Calculated properties

* Mo(110) with half a monolayer of O adsorbed at three-fold hollows in a (2×1) pattern, O atom (bonded to C, and to 2 Mo of the surface) of intact adsorbed MeCHO, adsorbed at an areal density of 0.89/nm²: r2SCAN+rVV10 O–C bond length 1.40 Å, shortest O–Mo bond length to the surface 2.06 Å, length of the longest bond from oxygen to surface molybdenum 2.20 Å, height along the surface normal, measured from the adsorbate-free slab's topmost heavy atom 0.6 Å
* (-111)-oriented monoclinic HfO$_2$ with a hydroxylated surface holding 2.3 terminal OH, 2.3 bridged OH and 2.3 H$_2$O per square nanometre, O atom (in CHO2; bonded to C; accepting 3 H bonds from O) of reacted HCOOH (split into CHO2 (on Hf) and H (on O)), adsorbed at an areal density of 0.76/nm²: r2SCAN+rVV10 (remark: other products may be lower) O–C bond length 1.25 Å, shortest accepted hydrogen-bond distance r(H···A) with O as donor 1.64 Å, height along the surface normal, measured from the adsorbate-free slab's topmost heavy atom 1.1 Å
* beta-silicon nitride, C$_{\mathrm{N}}$-O$_{\mathrm{i}}$ associate, charge state +1, Cs symmetry: HSE06 at r2SCAN's lattice O–C bond length at the defect 1.229 Å
* clean Ru(0001), O atom (bonded to C and Hf, and to Ru of the surface; one of 3 alike) of intact adsorbed Hf(OMe)4, adsorbed at an areal density of 0.99/nm²: r2SCAN+rVV10 O–C bond length 1.41 Å, O–Hf bond length 2.10 Å, O(adsorbate)-Ru(surface) bond distance 2.15 Å, height along the surface normal, measured from the adsorbate-free slab's topmost heavy atom 2.2 Å
* amorphous SiO$_2$ with 4.1 Si-CH$_3$ groups/nm², O atom (in a molecule with no bond to the surface; bonded to C; one of 6 alike) of intact adsorbed dicobalt hexacarbonyl tert-butylacetylene, adsorbed at an areal density of 0.69/nm²: r2SCAN+rVV10 (remark: one small patch, and a learned potential made the glass) O–C bond length 1.14 Å, height along the surface normal, measured from the adsorbate-free slab's topmost heavy atom 0.7 Å
* clean NiSi(010) surface (indexed in Pnma with b as the shortest axis), O atom (bonded to C, and to Si of the surface) of intact adsorbed acetone, adsorbed at an areal density of 0.89/nm²: r2SCAN+rVV10 (remark: the thin slab distorts; the surface is metastable, as it has a lower form) O–C bond length 1.45 Å, O(adsorbate)-Si(surface) bond distance 1.66 Å, height along the surface normal, measured from the adsorbate-free slab's topmost heavy atom 1.5 Å
* clean Pt(111), O atom (in CO; bonded to C) of the adsorbed product of the step Ru(dmbd)(CO)3 → Ru(dmbd)(CO)2* + CO* (dmbd = 2,3-dimethylbutadiene), adsorbed at an areal density of 0.94/nm²: r2SCAN+rVV10 (remark: the program warned about the relaxation's electronic state; the product may have lower forms) O–C bond length 1.19 Å, height along the surface normal, measured from the adsorbate-free slab's topmost heavy atom 2.6 Å
* 4H-silicon carbide, Mg$_{\mathrm{Si}}$-O$_{\mathrm{i}}$ associate, 4H polytype, charge state 0, point group Cs: RPBE at r2SCAN's lattice O–C bond length at the defect 1.327 Å
* clean Co(0001), O atom (in C8H10O2Ru; bonded to C, and to Co of the surface; one of 2 alike) of the adsorbed product of the step Ru(dmbd)(CO)3 → Ru(dmbd)(CO)2* + CO* (dmbd = 2,3-dimethylbutadiene), adsorbed at an areal density of 1.19/nm²: r2SCAN+rVV10 (remark: the product may have lower forms) O–C bond length 1.23 Å, O(adsorbate)-Co(surface) bond distance 2.12 Å, height along the surface normal, measured from the adsorbate-free slab's topmost heavy atom 2.1 Å
* gaseous triisopropoxoaluminium (Al(OiPr)3), O atom (bonded to C and Al; one of 3 alike), isolated molecule: r2SCAN+rVV10 O–C bond length 1.42 Å, O–Al bond length 1.69 Å
* amorphous InGaZnO4 with 6.9 OH per nm², O atom (in CO; bonded to C, and to Zn of the surface) of reacted CO (turned into CHO2 (with OH from the slab, on In and Zn)), coverage 0.86 per nm²: r2SCAN+rVV10 (remark: one small patch, and a learned potential made the glass; the surface is metastable, as it has a lower form; other products may be lower) O–C bond length 1.22 Å, O(adsorbate)-Zn(surface) bond distance 2.26 Å, height along the surface normal, measured from the adsorbate-free slab's topmost heavy atom -0.3 Å
* pristine RuAl(110), O atom (in CO; bonded to C) of reacted COS (split into CO (on Ru) and S (on Al and Ru)), adsorbed at an areal density of 1.00/nm²: r2SCAN+rVV10 (remark: other products may be lower) O–C bond length 1.15 Å, height along the surface normal, measured from the adsorbate-free slab's topmost heavy atom 3.1 Å
* bare TiN(100), O atom (bonded to C and Si, and to Ti of the surface) of intact adsorbed SiMe3(OEt), coverage 0.86 per nm²: r2SCAN+rVV10 O–C bond length 1.44 Å, O–Si bond length 1.69 Å, O(adsorbate)-Ti(surface) bond distance 2.40 Å, height along the surface normal, measured from the adsorbate-free slab's topmost heavy atom 2.3 Å
* TaN(100) (cubic, clean, distorted), O atom (in C5H7O; bonded to C, and to Ta of the surface) of reacted acetylacetone (enol) (split into C5H7O (on Ta) and OH (on Ta)), adsorbed at an areal density of 0.65/nm²: r2SCAN+rVV10 (remark: the thin slab distorts; the surface is metastable, as it has a lower form; other products may be lower) O–C bond length 1.30 Å, O(adsorbate)-Ta(surface) bond distance 2.01 Å, height along the surface normal, measured from the adsorbate-free slab's topmost heavy atom 1.5 Å
* hydroxylated wurtzite ZnO(0001), with 5.6 bridging OH per nm², O atom (bonded to C, and to Zn of the surface) of intact adsorbed acetic acid, coverage 0.92 per nm²: r2SCAN+rVV10 (remark: the slab has an unscreened polarization field; at best metastable, as a reacted form is lower; a bond of the surface opens) O–C bond length 1.32 Å, O(adsorbate)-Zn(surface) bond distance 1.93 Å, height along the surface normal, measured from the adsorbate-free slab's topmost heavy atom 0.6 Å
* clean Cu(111), O atom (bonded to C and Si, and to Cu of the surface) of intact adsorbed SiMe3(OMe), adsorbed at an areal density of 1.14/nm²: r2SCAN+rVV10 O–C bond length 1.43 Å, O–Si bond length 1.69 Å, O(adsorbate)-Cu(surface) bond distance 2.38 Å, height along the surface normal, measured from the adsorbate-free slab's topmost heavy atom 2.5 Å
* bare NiAl(110), O atom (bonded to C, and to 2 Al of the surface) of intact adsorbed acetone, coverage 1.08 per nm²: r2SCAN+rVV10 O–C bond length 1.48 Å, shortest O–Al bond length to the surface 1.91 Å, length of the longest bond from oxygen to surface aluminum 1.92 Å, height along the surface normal, measured from the adsorbate-free slab's topmost heavy atom 1.3 Å
* bare W(110), O atom (bonded to C, and to 2 W of the surface) of intact adsorbed acetic acid, coverage 0.88 per nm²: r2SCAN+rVV10 (remark: at best metastable, as a reacted form is lower) O–C bond length 1.45 Å, shortest O–W bond length to the surface 2.10 Å, length of the longest bond from oxygen to surface tungsten 2.17 Å, height along the surface normal, measured from the adsorbate-free slab's topmost heavy atom 1.6 Å
* hydroxylated α-Al$_2$O$_3$(0001) termination with 15.3 μ-OH/nm², O atom (in C10H14IrO4; bonded to C; accepting 2 H bonds from O) of the adsorbed product of the step O-H* + Ir(acac)3 → O-Ir(acac)2* + Hacac, adsorbed at an areal density of 0.73/nm²: r2SCAN+rVV10 (remark: the product may have lower forms) O–C bond length 1.25 Å, shortest accepted hydrogen-bond distance r(H···A) with O as donor 1.77 Å, height along the surface normal, measured from the adsorbate-free slab's topmost heavy atom 2.2 Å
* chlorine-passivated Si(100)-2×1 surface with a single Cl on every dimer atom, O atom (in CH2O2; bonded to C, and to Si of the surface) of reacted HCOOH (inserted into a surface Si-Si bond), adsorbed at an areal density of 0.85/nm²: r2SCAN+rVV10 (remark: other products may be lower) O–C bond length 1.42 Å, O(adsorbate)-Si(surface) bond distance 1.65 Å, height along the surface normal, measured from the adsorbate-free slab's topmost heavy atom -1.1 Å
* (2×2) phase of fcc-site O on Ir(111) at 1/4 ML coverage, O atom (bonded to C) of intact adsorbed COS, adsorbed at an areal density of 0.98/nm²: r2SCAN+rVV10 (remark: at best metastable, as a reacted form is lower) O–C bond length 1.19 Å, height along the surface normal, measured from the adsorbate-free slab's topmost heavy atom 1.8 Å
* hydroxylated MgO(111) surface with 13.1 bridging OH groups per nm², O atom (in C2F3O2; bonded to C; accepting 2 H bonds from O) of the adsorbed product of the step OH* + CF3COOH → O2CCF3* + H2O, adsorbed at an areal density of 1.09/nm²: r2SCAN+rVV10 (remark: the product may have lower forms) O–C bond length 1.22 Å, shortest accepted hydrogen-bond distance r(H···A) with O as donor 1.89 Å, height along the surface normal, measured from the adsorbate-free slab's topmost heavy atom 2.1 Å